compound, space group, system, functional, remark, result, measured
CGe4Si3, "P3m1, no. 156", -, r2SCAN meta-GGA, -, density of electronic states g(E) within roughly 0.2 eV on either side of the Fermi level 0.065 states/eV per atom, -
germanium telluride, "Cmc2_1, no. 36", lattice parameters set to SiTe values, r2SCAN+D3(BJ), -, density of electronic states g(E) within roughly 0.2 eV on either side of the Fermi level 0.168 states/eV per atom; ⟨vF⟩ 3.888 10⁵ m/s, -
GeNi2Sc2, "Immm, no. 71", under biaxial strain of +2% in the (010) plane, HSE06 hybrid DFT, -, atomic volume 16.0 A^3/atom, -
Zr2SnS2Se4, P3m1, -2.4% uniaxial strain along [11-20], HSE06+D3(BJ), -, "theoretical smallest valence-to-conduction band gap at the same k-point 1.374 eV; elastic strain energy 5.515 meV/atom; σ (uniaxial, tension positive) -3.204 GPa", -
Pd4Al3In5, P-43m, -, HSE06 hybrid DFT, doubtful: it includes the strain energy of another functional's geometry, "E_mix (ref. PdAl2 and PdIn2, both Fm-3m) 57.54 meV/atom", -
SnSi3, Cm, -, GGA-PBEsol, -, atomic volume 23.2 A^3/atom, -
ordered Cs0.5K0.5CdAs, "C2/m, no. 12", -, r2SCAN meta-GGA, -, lattice constant a 7.888 Å; b-axis lattice constant 4.561 Å; lattice parameter c 10.83 Å; density 4.661 g/cc; average nearest-neighbour interatomic distance 3.008 Å; average bond length from As to its 3 closest atoms 2.632 Å, -
AlSiP, P3m1, "-4.5% uniaxial strain along [0001], other dimensions held", evGW0@PBEsol, -, theoretical bandgap 1.27 eV, -
Cd3In3P3S2Se, "Cm, no. 8", -, r2SCAN meta-GGA, -, atomic volume 26.1 A^3/atom, -
Ca4Zn, "I4/mmm, no. 139", -, r2SCAN+SOC, -, atomic volume 35.2 A^3/atom, -
FeSi-type AlPt, -, "ε_[111] = +1.2%, uniaxial", HSE06 hybrid DFT, -, min. optical phonon freq. at Γ (imag. as negative) 94.39 cm^-1, -
Sb2Sn2Te5, "P-3m1, no. 164", -, DFT-LDA, -, bulk modulus B 43 GPa, -
NbMoGe2, P3m1, -, mBEEF, doubtful: it includes the strain energy of another functional's geometry, formation energy per atom -0.16 eV/atom, -
Lu3Zr2N4, P-3m1, -, r2SCAN meta-GGA, -, atomic volume 14.3 A^3/atom, -
C2Hf, "P6/mmm, no. 191", -, RPA@r2SCAN, -, formation energy per atom 0.80 eV/atom, -
AlPt6Ti, "P4/mmm, no. 123", -, SevenNet-0 (machine-learned potential), -, "elastic stiffness constant C44 52.17 GPa; polycrystalline Poisson's ratio ν (Hill average) 0.391; longitudinal wave velocity of the polycrystalline aggregate 4.093 km/s; speed of sound (shear waves, polycrystal) 1.734 km/s; ΘD (elastic) 235.2 K", -
AgMgPtZn, "F-43m, no. 216", -, r2SCAN meta-GGA, -, electron-phonon coupling strength λ 0.360; electron mean free path λ (300 K) 15.23 nm, -
strontium stannate, "Cmcm, no. 63", "ε_[100] = -0.8%, uniaxial", HISS, -, theoretical bandgap 5.20 eV, unstrained SrSnO3 (Pnma): band gap 4.16 eV
Mg3Sc4Ru, P4/mmm, -, GGA-PBEsol, -, "elastic stiffness constant C33 63.17 GPa; elastic stiffness constant C44 52.56 GPa; polycrystalline Poisson's ratio ν (Hill average) 0.266; longitudinal wave velocity of the polycrystalline aggregate 5.547 km/s; speed of sound (shear waves, polycrystal) 3.131 km/s; ΘD (elastic) 374.6 K", -
lead sulfide, "R3m, no. 160", -, HISS, -, theoretical bandgap 2.22 eV, PbS (Fm-3m): band gap 0.4 eV (bulk)
ordered Mg0.4Cd0.2Hg0.2Zn0.2S, "Cm, no. 8", -, PET-OMat-S (machine-learned potential), -, atomic volume 23.8 A^3/atom, -
VZrCrRu, P4mm, on the lattice of TaZrCrRu, OFR2, doubtful, density of electronic states g(E) within roughly 0.2 eV on either side of the Fermi level 0.739 states/eV per atom; ⟨vF⟩ 3.334 10⁵ m/s; spin polarization P close to the Fermi level -55.94 %; largest atomic spin magnetic moment 1.458 μ_B, -
PbSSe2TeZn3, "Cm, no. 8", -, PET-MAD-S 1.6 (machine-learned potential), -, atomic volume 25.9 A^3/atom, -
AlAs6In5, "Pmm2, no. 25", -, r2SCAN meta-GGA, -, formation energy per atom -0.42 eV/atom, -
Cu4ZnAl, C2/m, -, HSE06 hybrid DFT, -, formation energy per atom -0.15 eV/atom, -
HfGeS, P4/nmm, -, WC, -, theoretical bandgap 0.00 eV, -
SrAg2Ga2, I4/mmm, -, GGA-PBEsol, -, formation energy per atom -0.34 eV/atom, -
Ag2AuRbS2, "C2/m, no. 12", under biaxial strain of -0.8% in the (010) plane, GGA-PBEsol, -, min. optical phonon freq. at Γ (imag. as negative) 49.94 cm^-1; ε∞ (isotropic average) 5.764; long-wavelength refractive index n∞ averaged over polarisation directions 2.401, -
ordered Cd0.125Hg0.5Zn0.375Se, "R3m, no. 160", -, r2SCAN meta-GGA, without LO-TO splitting, highest-frequency Γ mode without LO–TO splitting 225 cm^-1, -
Al4IrPt, "C2/m, no. 12", -, GGA-PBEsol, -, "density of electronic states g(E) within roughly 0.2 eV on either side of the Fermi level 0.258 states/eV per atom; arithmetic mean of the Voigt and Reuss shear moduli 82.63 GPa; Young's modulus E in the Hill approximation 214.2 GPa; Drude ħω_p (rms average over x, y and z) 4.138 eV; direction-averaged resistivity scaling figure of merit (ρ0λ) 19.67 10⁻¹⁶ Ω m²; polycrystalline Poisson's ratio ν (Hill average) 0.296", -
BaMgPdSr, "R3m, no. 160", -, optB86b-vdW, -, atomic volume 36.7 A^3/atom, -
ordered InP0.25As0.25Sb0.5, "R3m, no. 160", under an applied pressure of 1 GPa, GGA-PBEsol, without LO-TO splitting, highest-frequency Γ mode without LO–TO splitting 297 cm^-1, -